| crystal | functional | result |
|---|---|---|
| cubic Ag(110) on rhombohedral KNdS2(10-14) | r2SCAN+rVV10 | shortest interatomic distance across the interface 2.56 Å; interfacial dipole energy 1.31 eV |
| F-43m InAs(110) on Fd-3m C(110) | r2SCAN+rVV10 | shortest interatomic distance across the interface 1.99 Å |
| tetragonal InBi(001) on SiC(100) [F-43m] | r2SCAN+rVV10 | shortest interatomic distance across the interface 2.27 Å; interfacial dipole energy -0.627 eV |
| cubic TaC(100) on triclinic HfZrO4(001) [baddeleyite (001)], fit 2 | r2SCAN+rVV10 | shortest interatomic distance across the interface 2.02 Å; interfacial dipole energy -0.907 eV |
| Pm-3m YMg(100) on Pnma Sr2Si(001) | r2SCAN+rVV10 | shortest interatomic distance across the interface 2.98 Å; interfacial dipole energy 0.919 eV |
| cubic Au(111) on hexagonal PbI2(0001) [4H polytype] | r2SCAN+rVV10 | shortest interatomic distance across the interface 3.13 Å; interfacial dipole energy 0.849 eV |
| cubic Mo(110) on cubic GaSb(110) | r2SCAN+rVV10 | shortest interatomic distance across the interface 2.57 Å; interfacial dipole energy 0.702 eV |
| cubic LaN(100) on cubic Si(100) | r2SCAN+rVV10 | shortest interatomic distance across the interface 1.76 Å; interfacial dipole energy -2.42 eV |
| hexagonal Hf(0001) on monoclinic AlGa3N4(010) [wurtzite (11-20)] | r2SCAN+rVV10 | shortest interatomic distance across the interface 2.13 Å; interfacial dipole energy 0.791 eV |
| cubic Au(110) on trigonal Ge2As2Te5(0001) | r2SCAN+rVV10 | shortest interatomic distance across the interface 2.68 Å; interfacial dipole energy 0.751 eV |
| Fd-3m C(111) on R-3m Bi2Te2S(0001) | r2SCAN+rVV10 | shortest interatomic distance across the interface 2.37 Å |
| hexagonal Ti3Al(20-21) on orthorhombic FeAs2(010) | r2SCAN+rVV10 | shortest interatomic distance across the interface 2.40 Å; interfacial dipole energy -0.736 eV |
| Im-3m Fe(100) on I4/mmm Sr2TiO4(001) | r2SCAN+rVV10 | shortest interatomic distance across the interface 1.98 Å; interfacial dipole energy 2.54 eV |
| P42/mnm IrO2(100) on Pn-3m SiC2N4(110), fit 2 | r2SCAN+rVV10 | shortest interatomic distance across the interface 1.64 Å; interfacial dipole energy 0.908 eV |
| hexagonal Pd2Si(10-10) on monoclinic In2Si2O7(010) | r2SCAN+rVV10 | shortest interatomic distance across the interface 1.65 Å; interfacial dipole energy 0.124 eV |
| tetragonal In(101) on orthorhombic Cu2MgSiS4(010) | r2SCAN+rVV10 | shortest interatomic distance across the interface 2.70 Å; interfacial dipole energy -0.398 eV |
| cubic Ni(100) on tetragonal HfO2(100), fit 3 | r2SCAN+rVV10 | shortest interatomic distance across the interface 2.06 Å; interfacial dipole energy 1.65 eV |
| cubic TiRu(110) on orthorhombic CaNb2O6(010) | r2SCAN+rVV10 | shortest interatomic distance across the interface 1.86 Å; interfacial dipole energy 0.483 eV |
| Fm-3m Rh(100) on F-43m GaSb(100) | r2SCAN+rVV10 | shortest interatomic distance across the interface 2.43 Å; interfacial dipole energy 0.120 eV |
| hexagonal C(0001) on rhombohedral MgPdF6(0001) | r2SCAN+rVV10 | shortest interatomic distance across the interface 2.94 Å; interfacial dipole energy -4.02 eV |
| cubic Au(111) on hexagonal Li3As(0001) | r2SCAN+rVV10 | shortest interatomic distance across the interface 2.49 Å; interfacial dipole energy 2.59 eV |
| cubic Ti3AlN(110) on cubic MgTe2(110) | r2SCAN+rVV10 | shortest interatomic distance across the interface 2.68 Å; interfacial dipole energy -1.05 eV |
| cubic Nb(100) on orthorhombic GeAsSe(001) | r2SCAN+rVV10 | shortest interatomic distance across the interface 2.48 Å; interfacial dipole energy -1.08 eV |
| P-3m1 PdTe2(0001) on Fd-3m C(110) | r2SCAN+rVV10 | shortest interatomic distance across the interface 2.25 Å |
| cubic SrPd2(100) on hexagonal InN(10-10) | r2SCAN+rVV10 | shortest interatomic distance across the interface 2.40 Å; interfacial dipole energy -2.05 eV |
| cubic Au(110) on cubic ZnCr2O4(110), fit 2 | r2SCAN+rVV10 | shortest interatomic distance across the interface 2.29 Å; interfacial dipole energy 0.184 eV |
| tetragonal ZrSiS(001) on trigonal Ge2As2Te5(0001) | r2SCAN+rVV10 | shortest interatomic distance across the interface 3.61 Å; interfacial dipole energy 0.188 eV |
| orthorhombic Y3Ge4(001) on orthorhombic Sr2Sn(001) | r2SCAN+rVV10 | shortest interatomic distance across the interface 2.60 Å; interfacial dipole energy 1.69 eV |
| cubic Na(110) on monoclinic Pb2O3(10-1) | r2SCAN+rVV10 | shortest interatomic distance across the interface 2.22 Å; interfacial dipole energy -1.77 eV |
| cubic TaC(100) on orthorhombic Bi2Al4O9(010) | r2SCAN+rVV10 | shortest interatomic distance across the interface 1.95 Å; interfacial dipole energy 0.319 eV |
| Fm-3m Au(110) on Ama2 Sr2SnS4(010) | r2SCAN+rVV10 | shortest interatomic distance across the interface 2.42 Å; interfacial dipole energy 1.09 eV |
| cubic Pd3Sn(100) on cubic C(100) | r2SCAN+rVV10 | shortest interatomic distance across the interface 2.03 Å |